Simulation summary

Compound, Symmetry, Case, Method, Remark, Result
InAlB2Sb2P2, Pmm2, -, GAM, -, average DOS within approximately ±0.4 eV of the Fermi level 0.301 states/eV per atom
HfVO4, I41md, -, DFT (LDA), -, average DOS within approximately ±0.4 eV of the Fermi level 0.378 states/eV per atom; spin polarisation in the vicinity of the Fermi level 88.53 %; largest local magnetic moment (spin contribution) 0.959 μB
Re2FeAl, Pmmm, -, DFT-PBEsol, doubtful, average DOS within approximately ±0.4 eV of the Fermi level 0.856 states/eV per atom; largest local magnetic moment (spin contribution) 1.003 μB
Cr2AlB2, Cmmm, -, optB88-vdW+SOC, -, average DOS within approximately ±0.4 eV of the Fermi level 0.599 states/eV per atom
NbVW, P-3m1, -, TM, -, average DOS within approximately ±0.4 eV of the Fermi level 1.112 states/eV per atom; mixing energy relative to V2W and Nb2W in the P-3m1 structure 27.49 meV atom⁻¹
Ca2AlCoO5, P1, -, rev-vdW-DF2, not the ground state, average DOS within approximately ±0.4 eV of the Fermi level 0.368 states/eV per atom; spin polarisation in the vicinity of the Fermi level -60.73 %; largest local magnetic moment (spin contribution) 2.754 μB
VMoP2, Pmm2, 1/1 SL, OFR2, -, average DOS within approximately ±0.4 eV of the Fermi level 0.518 states/eV per atom
Zr4Ta4AgAu3, I4mm, -, DFT-PBEsol, -, average DOS within approximately ±0.4 eV of the Fermi level 0.816 states/eV per atom; VRH shear modulus G 60.01 GPa; E_VRH 160.1 GPa; highest Γ-point phonon frequency of the simulation cell 201.0 cm^-1; mixing energy relative to ZrTaAg and ZrTaAu in the P4/nmm structure -3.308 meV atom⁻¹; VRH Poisson's ratio 0.334
4Hb-TaS2, P63/mmc, -2.25% biaxial strain in the (11-20) plane, rVV10, -, average DOS within approximately ±0.4 eV of the Fermi level 0.533 states/eV per atom; energy relative to the unstrained structure 7.856 meV atom⁻¹; mean biaxial stress (tension positive) -2.966 GPa
TiTa3V2N6, R32, -, DFT-r2SCAN, -, average DOS within approximately ±0.4 eV of the Fermi level 0.336 states/eV per atom
BaSrIn2O6, Fm-3m, -, DFT-HSE06, -, average DOS within approximately ±0.4 eV of the Fermi level 0.478 states/eV per atom; VRH shear modulus G 52.40 GPa; E_VRH 137.6 GPa; highest Γ-point phonon frequency of the simulation cell 669.8 cm^-1; VRH Poisson's ratio 0.313; v_L (polycrystal) 5.514 km/s
SrPdSb, Cmcm, -, vdW-DF2, doubtful, average DOS within approximately ±0.4 eV of the Fermi level 0.765 states/eV per atom
TaNb2Mo3, P4/mmm, -, DFT-HSE06, -, average DOS within approximately ±0.4 eV of the Fermi level 0.616 states/eV per atom
La6As3P, Cm, -, DFT-r2SCAN, -, average DOS within approximately ±0.4 eV of the Fermi level 0.771 states/eV per atom; highest Γ-point phonon frequency of the simulation cell 246.0 cm^-1; mixing energy relative to La3P2 and La3As2 in the P-3m1 structure 1.666 meV atom⁻¹
Hf3Ti3Fe4Ni2, I4/mmm, -, vdW-DF2, -, average DOS within approximately ±0.4 eV of the Fermi level 0.947 states/eV per atom; mixing energy relative to Hf3Fe2Ni and Ti3Fe2Ni in the P4/mmm structure 24.61 meV atom⁻¹
V8SiGe3, P422, on the lattice of Mo8SiGe3, DFT-HSE06, -, average DOS within approximately ±0.4 eV of the Fermi level 0.559 states/eV per atom
MgCdZr2Zn2, Imma, -, HSEsol, -, average DOS within approximately ±0.4 eV of the Fermi level 0.422 states/eV per atom; mixing energy relative to MgZrZn and CdZrZn in the P4/nmm structure -23.08 meV atom⁻¹
PbTiAlSnO6, Pm, -, DFT-HSE06, -, average DOS within approximately ±0.4 eV of the Fermi level 0.149 states/eV per atom
Ba3Sc2O7, I4/mmm, -, DFT-HSE06, -, average DOS within approximately ±0.4 eV of the Fermi level 0.710 states/eV per atom
Sc6Sn2SiTe3, C2/m, at 2 GPa, DFT-PBEsol, -, average DOS within approximately ±0.4 eV of the Fermi level 0.344 states/eV per atom
Mo3TiV2C6, P3m1, -, vdW-DF-C09, -, average DOS within approximately ±0.4 eV of the Fermi level 0.536 states/eV per atom
Ti2NbMo3, Pm, -, DFT-PBEsol, -, average DOS within approximately ±0.4 eV of the Fermi level 0.920 states/eV per atom
Pb2SiGe2C, P3m1, -, DFT (LDA), -, average DOS within approximately ±0.4 eV of the Fermi level 0.170 states/eV per atom; VRH shear modulus G 37.89 GPa; E_VRH 96.16 GPa; c11 124.1 GPa; c12 46.36 GPa; c13 35.67 GPa
Au4SnSb, P4mm, -, rMS-RPBEl, -, average DOS within approximately ±0.4 eV of the Fermi level 0.323 states/eV per atom
La3HfSc2Ga6, Cmmm, -, DFT-PBEsol, doubtful: it relaxed to a cell whose proportions differ from the given one's by over 8%, average DOS within approximately ±0.4 eV of the Fermi level 0.644 states/eV per atom; highest Γ-point phonon frequency of the simulation cell 232.0 cm^-1; mixing energy relative to LaScGa2 and LaHfGa2 in the P4/mmm structure -2.471 meV atom⁻¹
LaAg2Au2, Immm, -, DFT-HSE06, -, average DOS within approximately ±0.4 eV of the Fermi level 0.364 states/eV per atom; highest Γ-point phonon frequency of the simulation cell 183.2 cm^-1
LaAuAl, Imm2, -, DFT-r2SCAN, -, average DOS within approximately ±0.4 eV of the Fermi level 0.555 states/eV per atom; free-carrier plasma energy averaged over all directions 2.976 eV; directionally averaged resistivity–mean free path product 24.52 10⁻¹⁶ Ω m²
WPt, P-1, -, DFT-HSE06, -, average DOS within approximately ±0.4 eV of the Fermi level 0.442 states/eV per atom
Ta2WN3, P-62c, -, OFR2, -, average DOS within approximately ±0.4 eV of the Fermi level 0.376 states/eV per atom
WN, P63mc, -, optB86b-vdW, -, average DOS within approximately ±0.4 eV of the Fermi level 0.401 states/eV per atom
Cu4Ag4Ge, I4/mmm, -, optB88-vdW, -, average DOS within approximately ±0.4 eV of the Fermi level 0.283 states/eV per atom
SnSb3, Pmm2, -, r2SCAN+SOC, -, average DOS within approximately ±0.4 eV of the Fermi level 0.414 states/eV per atom